First-principles data

pair of neutral Co and Nb atoms in vacuum, classical trajectories on the repulsive branch of the lowest potential curve found, at the stated c.m. energy by scalar-relativistic MP2 (remark: not checked against measurements; less sure, as one determinant describes the pair poorly; far from CCSD(T), as second order isn't enough) → transport cross section at 100 eV 3.53 Å², transport cross section at 300 eV 2.33 Å², transport cross section at 1000 eV 1.36 Å², transport cross section at 3000 eV 0.719 Å²
pair of neutral As and Y atoms in vacuum, classical trajectories on the repulsive branch of the lowest potential curve found, at the stated c.m. energy by scalar-relativistic PBE0 (remark: not checked against measurements) → transport cross section at 100 eV 4.56 Å², transport cross section at 300 eV 2.77 Å², transport cross section at 1000 eV 1.47 Å², transport cross section at 3000 eV 0.779 Å²
an isolated pair of neutral H and Mo atoms, lowest electronic state found, classical scattering by the repulsive part of the potential, by centre-of-mass energy by scalar-relativistic r2SCAN (remark: not checked against measurements) → transport cross section at 100 eV 1.09 Å², transport cross section at 300 eV 0.513 Å², transport cross section at 1000 eV 0.173 Å², transport cross section at 3000 eV 0.0544 Å²
an isolated pair of neutral Mg and Lu atoms, lowest electronic state found, classical scattering by the repulsive part of the potential, by centre-of-mass energy by scalar-relativistic MP2 (remark: not checked against measurements) → transport cross section at 100 eV 3.82 Å², transport cross section at 300 eV 2.18 Å², transport cross section at 1000 eV 1.11 Å², transport cross section at 3000 eV 0.560 Å²
pair of neutral Li and Zr atoms in vacuum, classical trajectories on the repulsive branch of the lowest potential curve found, at the stated c.m. energy by scalar-relativistic r2SCAN (remark: not checked against measurements) → transport cross section at 100 eV 2.05 Å², transport cross section at 300 eV 1.03 Å², transport cross section at 1000 eV 0.434 Å², transport cross section at 3000 eV 0.160 Å²
an isolated pair of neutral S and Se atoms, lowest electronic state found, classical scattering by the repulsive part of the potential, by centre-of-mass energy by scalar-relativistic MP2 (remark: not checked against measurements) → transport cross section at 100 eV 3.66 Å², transport cross section at 300 eV 2.13 Å², transport cross section at 1000 eV 1.05 Å²
pair of neutral Na and Sc atoms in vacuum, classical trajectories on the repulsive branch of the lowest potential curve found, at the stated c.m. energy by scalar-relativistic PBE0 (remark: not checked against measurements) → transport cross section at 100 eV 2.91 Å², transport cross section at 300 eV 1.49 Å², transport cross section at 1000 eV 0.689 Å², transport cross section at 3000 eV 0.292 Å²
pair of neutral Be and Hf atoms in vacuum, classical trajectories on the repulsive branch of the lowest potential curve found, at the stated c.m. energy by scalar-relativistic CCSD(T) (remark: not checked against measurements) → transport cross section at 100 eV 2.36 Å², transport cross section at 300 eV 1.31 Å², transport cross section at 1000 eV 0.609 Å², transport cross section at 3000 eV 0.269 Å²
an isolated pair of neutral As and Ir atoms, lowest electronic state found, classical scattering by the repulsive part of the potential, by centre-of-mass energy by scalar-relativistic r2SCAN (remark: not checked against measurements) → transport cross section at 100 eV 4.65 Å², transport cross section at 300 eV 3.08 Å², transport cross section at 1000 eV 1.75 Å², transport cross section at 3000 eV 0.975 Å²
an isolated pair of neutral Ca and Co atoms, lowest electronic state found, classical scattering by the repulsive part of the potential, by centre-of-mass energy by scalar-relativistic PBE0 (remark: not checked against measurements) → transport cross section at 100 eV 2.92 Å², transport cross section at 300 eV 1.80 Å², transport cross section at 1000 eV 0.985 Å², transport cross section at 3000 eV 0.483 Å²
pair of neutral Rh and Au atoms in vacuum, classical trajectories on the repulsive branch of the lowest potential curve found, at the stated c.m. energy by scalar-relativistic LDA (remark: not checked against measurements) → transport cross section at 100 eV 5.24 Å², transport cross section at 300 eV 3.47 Å², transport cross section at 1000 eV 2.05 Å², transport cross section at 3000 eV 1.16 Å²